DFT results

gas-phase dissociative electron attachment e⁻ + TiF4(NHMe2) → TiF3(NHMe2)⁻ + F; ωB97M-V//ωB97X-D3(BJ) (remark: not checked against measurements; a ground state's spin is unsure; spin-contaminated); thermochemical threshold energy at 0 K 5.23 eV
gas-phase dissociative ionization e⁻ + ZnEt(NCO) → Zn(NCO) + C2H5⁺ + 2 e⁻; CCSD(T)//ωB97X-D3(BJ) (remark: not checked against measurements); thermochemical threshold energy at 0 K 11.29 eV
gas-phase dissociative electron attachment e⁻ + acnac → CH3C(O)CHC(CH3)N + CH3⁻, parent molecule: the neutral radical of the 4-methylamino-3-penten-2-onato ligand; PBE0-D3(BJ)//ωB97X-D3(BJ) (remark: not checked against measurements); thermochemical threshold energy at 0 K 3.10 eV
gas-phase dissociative electron attachment e⁻ + SiMe3(acac) → SiMe2(acac) + CH3⁻, acac: acetylacetonato; PBE0-D3(BJ)//ωB97X-D3(BJ) (remark: not checked against measurements); thermochemical threshold energy at 0 K 1.80 eV
electron-impact fragmentation of SiHFClI gas into the cation SiHFCl⁺ and the atomic anion I⁻; ωB97M-V//ωB97X-D3(BJ) (remark: not checked against measurements); thermochemical threshold energy at 0 K 8.23 eV
electron-attachment-induced cleavage of vapor-phase LaBr2 into neutral LaBr and the atomic bromine anion; r2SCAN-D4//ωB97X-D3(BJ) (remark: not checked against measurements; a ground state's spin is unsure); thermochemical threshold energy at 0 K 1.27 eV
gas-phase dissociative electron attachment e⁻ + As(SiMe3)Cl2 → AsCl2⁻ + SiMe3; CCSD(T)//ωB97X-D3(BJ) (remark: not checked against measurements; a ground state's spin is unsure); thermochemical threshold energy at 0 K 0.97 eV
electron-attachment-induced cleavage of vapor-phase NbI3 into neutral NbI2 and the atomic iodine anion; B2GP-PLYP-D3(BJ)//ωB97X-D3(BJ) (remark: not checked against measurements); thermochemical threshold energy at 0 K 0.17 eV